{"formula": "Rb₃ErP₂O₈", "sg": "P3̄m1, No. 164", "xc": "DFT-PBEsol", "remark": "doubtful", "theoretical occupied-unoccupied gap [eV]": 0.589}
{"formula": "Cs2AgCl3", "sg": "Pnma", "case": "neutral Cl vacancy (site 1 of 3), 48-atom cell", "xc": "DFT-HSE06", "theoretical max. energy gap near E_F [eV]": 2.877, "theoretical occupied-unoccupied gap [eV]": 1.119, "total spin magnetic moment of the cell [μB]": 1, "maximum local spin moment [μB]": 0.234}
{"formula": "ordered Hg₀.₂Zn₀.₈S₀.₆Te₀.₄", "sg": "R3m, No. 160", "xc": "DFT-PBEsol", "mean atomic volume [Å³ per atom]": 24}
{"formula": "AgZnAsO4", "sg": "I-4", "case": "(100) surface, 12.4 Å film", "xc": "r2SCAN+rVV10", "VBM depth below vacuum [eV]": 6.9}